DFT results

Q: What does DD-PBE0 on HSE06 geometries give for a Co atom occupying an Al lattice site in AlN (charge -2, spin 1, about C1 symmetry, nucleus: Al with 4 N at 1.81 to 1.92 Å, 3.15 Å from the atom with the most spin)?
A: The e²qQ/h of ²⁷Al is -7.19 MHz and the Voronoi spin population of the atom is -0.002 electrons.

Q: What does HSE give for the Ga-Y pair (Ga_{Al}–Y_{Al}) in alpha-Al2O3 (charge +1, spin 1/2, about C1 symmetry, nucleus: Al with 6 O at 1.84 to 1.98 Å, 1.87 Å from the atom with the most spin)?
A: The e²qQ/h of ²⁷Al is -2.32 MHz, the quadrupolar asymmetry parameter ηQ is 0.25, the Voronoi spin population of the atom is -0.008 electrons, the s-projected spin magnetization within the atom's PAW sphere is -0.002 electrons, the PAW-sphere p spin population of the atom is -0.005 electrons and the d-orbital spin population in the atom's PAW sphere is -0.001 electrons.